First-principles data

Crystal	Symmetry	Functional	Formation energy per atom [eV/atom]
LiCuSnTe$_2$	Pnma	r²SCAN+rVV10	-0.4
Ta$_3$Re$_4$Al	I4/mmm	DFT (r2SCAN)	-0.4
CsKLi$_4$Se$_2$S	C2/m	hybrid DFT (HSE06)	-1.3
W$_9$Tc$_{11}$Zn$_3$Si$_{37}$	P4mm	DFT (r2SCAN)	-0.4